Simulation summary

Q: What does PBEsol give for YNiIn intermetallic (P6̄2m, hexagonal)?
A: The average volume per atom is 19.4 Å^3/atom.

Task: estimate the r2SCAN+rVV10 result for a (100) slab of Pt₂Ag₅ intermetallic (C2/m, monoclinic) (d_slab = 8.9 Å) (remark: doubtful: it includes the strain energy of another functional's geometry).
Answer: surface energy γ 1.91 J m⁻²

Q: What does PBEsol+DMFT give for Mg substituting for Mn in MnPdTe (R3m) (1 in 8)?
A: The largest long-lived d-shell local moment in the paramagnetic state is 4.208 μ_B and the maximum short-time (τ = 0) d-shell moment is 4.263 μ_B.

Task: estimate the PBEsol result for ordered Ta₀.₇₅Nb₀.₂₅Au₂ (Immm, orthorhombic).
Answer: longitudinal wave speed c_L in a polycrystal 4.150 km/s, transverse acoustic velocity v_T in polycrystalline form 2.012 km/s and Debye temperature derived from elastic moduli 262.9 K